First-principles data

| formula | case | theory | remark | infrared intensity lost (per cell, as that of one line of the same height) [km/mol] |
|---|---|---|---|---|
| hydroxylated (101) face of α-cristobalite SiO2 with 4.9 OH nm⁻² present as single silanols | loss peak (mostly the O-H stretch of hydrogen-bonded OH bonded to Si) in the infrared difference spectrum (after less before, reacting groups only, field normal to the surface, 20 cm-1 line width) of the step B-O-H* + Hf(NMe2)4 → B-O-Hf(NMe2)3* + HNMe2 (earlier: BCl3 binds at O-H and loses Cl as HCl, then H2O replaces the grafted group's Cl with OH, releasing HCl (twice)), 1.6 nm² cell | r2SCAN+rVV10 | not checked against measurements; the product may have lower forms | 22 |
| amorphous InGaZnO4 with 6.9 OH per nm² | loss peak (mostly the O-H stretch of OH bonded to Ga and In) in the infrared difference spectrum (after less before, reacting groups only, field normal to the surface, 20 cm-1 line width) of the step O-H* + WF6 → O-WF5* + HF, 1.2 nm² cell | r2SCAN+rVV10 | not checked against measurements; one small patch, and a learned potential made the glass; the product may have lower forms | 23 |
| amorphous Si3N4 with 4.3 NH2 and 4.3 NH per nm² | loss peak (mostly the N-H stretch of hydrogen-bonded NH bonded to two Si) in the infrared difference spectrum (after less before, reacting groups only, field normal to the surface, 20 cm-1 line width) of the step N-H* + Hf(NMe2)4 → N-Hf(NMe2)3* + HNMe2, 1.2 nm² cell | r2SCAN+rVV10 | not checked against measurements; one small patch, and a learned potential made the glass; the product may have lower forms | 29 |